Computed values

4H-SiC (space group P63mc), B on C's site next to interstitial O
functional: HSE06
remark: shallow levels aren't counted
highest stable charge: 2 e
lowest stable charge: -1 e

tetragonal SrZrO3 (space group I4/mcm), self-trapped electron
functional: r2SCAN
remark: The perfect crystal gains by a distortion that a defect or a carrier set off in another calculation, so it is probably unstable at 0 K, and these numbers are for the undistorted form; no self-trapped carrier was found
trapping energy: 0.00 eV

alpha-LiErO2 (103) surface, Li termination above O and O, from the bulk band edges
functional: r2SCAN
remark: 4f levels left out
electron affinity: 0.52 eV

Ba4Cu2O7 (10-1) surface (space group P2_1/c, monoclinic), Ba termination above O, O and CuO
functional: r2SCAN
theoretical gap at face: 0.87 eV

zinc(II) sulfide (ZnS) (space group P3m1, trigonal), S self-interstitial
functional: r2SCAN with HSE06 band edges
zero phonon line (hole capture at charge -2): 2.61 eV
relaxation energy (hole capture at charge -2): 0.99 eV
mean phonon energy (hole capture at charge -2): 22 meV
lower bound on the Huang Rhys factor (hole capture at charge -2): 44.7
classical barrier to nonradiative capture (hole capture at charge -2): 0.67 eV
emission peak if radiative (hole capture at charge -2): 1.62 eV

inverse perovskite Sc3InC (110) surface, 2 Sc termination above ScInC
functional: r2SCAN
work function: 2.94 eV

orthorhombic scandium tungstate (010) surface, 4 O termination above W and 2 W, from the bulk band edges
functional: r2SCAN
electron affinity: 5.50 eV

RbH2PO2 (space group Pnma), F on O's site, in equilibrium with the phases into which the crystal would decompose
functional: r2SCAN with HSE06 band edges
formation energy with Fermi level in mid gap: 1.41 eV